Computed values

## Ir₈Ni₂Co in C2/m
DFT (r2SCAN) results
plasma frequency ω_p: 2.98 eV
v_F,rms: 2.21 ×10⁵ m/s
ρ·λ: 13.6 ×10⁻¹⁶ Ω m²
minimum plasma frequency: 2.56 eV
Drude plasma energy (maximum over directions): 3.27 eV
ρ_0λ along the best axis: 11.2 ×10⁻¹⁶ Ω m²

## AgPd₂Mg₆ in P3̄m1
DFT (r2SCAN) results
plasma frequency ω_p: 7.19 eV
v_F,rms: 10.4 ×10⁵ m/s
ρ·λ: 10.1 ×10⁻¹⁶ Ω m²
minimum plasma frequency: 6.86 eV
Drude plasma energy (maximum over directions): 7.35 eV
ρ_0λ along the best axis: 9.76 ×10⁻¹⁶ Ω m²

## La2Rh2Ga in Immm
DFT (r2SCAN) results
plasma frequency ω_p: 3.69 eV
v_F,rms: 4.07 ×10⁵ m/s
ρ·λ: 16.4 ×10⁻¹⁶ Ω m²
minimum plasma frequency: 2.92 eV
Drude plasma energy (maximum over directions): 4.59 eV
ρ_0λ along the best axis: 11.8 ×10⁻¹⁶ Ω m²

## Mg₂Y in Fd3̄m
DFT (r2SCAN) results
plasma frequency ω_p: 3.77 eV
v_F,rms: 3.73 ×10⁵ m/s
ρ·λ: 13.6 ×10⁻¹⁶ Ω m²

## AgIrBa₄ in C2/c
DFT (r2SCAN) results
plasma frequency ω_p: 1.61 eV
v_F,rms: 3.30 ×10⁵ m/s
ρ·λ: 66.2 ×10⁻¹⁶ Ω m²
minimum plasma frequency: 1.48 eV
Drude plasma energy (maximum over directions): 1.75 eV
ρ_0λ along the best axis: 60.1 ×10⁻¹⁶ Ω m²

## Sn₂ZnMg in P4/mmm
DFT (r2SCAN) results
plasma frequency ω_p: 9.76 eV
v_F,rms: 14.3 ×10⁵ m/s
ρ·λ: 7.61 ×10⁻¹⁶ Ω m²
minimum plasma frequency: 8.82 eV
Drude plasma energy (maximum over directions): 10.19 eV
ρ_0λ along the best axis: 7.15 ×10⁻¹⁶ Ω m²

## Al₃Ni₄Si in P4/mmm
DFT (r2SCAN) results
plasma frequency ω_p: 6.29 eV
v_F,rms: 7.17 ×10⁵ m/s
ρ·λ: 9.12 ×10⁻¹⁶ Ω m²
minimum plasma frequency: 5.71 eV
Drude plasma energy (maximum over directions): 6.56 eV
ρ_0λ along the best axis: 8.41 ×10⁻¹⁶ Ω m²

## NiCuF₅ in P1̄
r²SCAN+U results
plasma frequency ω_p: 1.66 eV
v_F,rms: 2.85 ×10⁵ m/s
ρ·λ: 53.2 ×10⁻¹⁶ Ω m²
minimum plasma frequency: 1.31 eV
Drude plasma energy (maximum over directions): 1.92 eV
ρ_0λ along the best axis: 41.8 ×10⁻¹⁶ Ω m²

## Y5ScAs6 in C2/m
DFT (r2SCAN) results
plasma frequency ω_p: 1.88 eV
v_F,rms: 6.31 ×10⁵ m/s
ρ·λ: 89.9 ×10⁻¹⁶ Ω m²
minimum plasma frequency: 1.85 eV
Drude plasma energy (maximum over directions): 1.91 eV
ρ_0λ along the best axis: 87.2 ×10⁻¹⁶ Ω m²

## Rh₃Co₄ in I4/mmm
DFT (r2SCAN) results
plasma frequency ω_p: 6.41 eV
v_F,rms: 4.59 ×10⁵ m/s
ρ·λ: 6.51 ×10⁻¹⁶ Ω m²
minimum plasma frequency: 5.00 eV
Drude plasma energy (maximum over directions): 7.01 eV
ρ_0λ along the best axis: 5.28 ×10⁻¹⁶ Ω m²

## GaNi₃Zr₂ in P6₃/mmc
DFT (r2SCAN) results
plasma frequency ω_p: 3.03 eV
v_F,rms: 2.69 ×10⁵ m/s
ρ·λ: 15.5 ×10⁻¹⁶ Ω m²
minimum plasma frequency: 2.93 eV
Drude plasma energy (maximum over directions): 3.22 eV
ρ_0λ along the best axis: 15.3 ×10⁻¹⁶ Ω m²

## Bi₂Ba in C2/m
r²SCAN+rVV10 results
plasma frequency ω_p: 3.30 eV
v_F,rms: 5.76 ×10⁵ m/s
ρ·λ: 29.3 ×10⁻¹⁶ Ω m²
minimum plasma frequency: 1.47 eV
Drude plasma energy (maximum over directions): 4.01 eV
ρ_0λ along the best axis: 21.1 ×10⁻¹⁶ Ω m²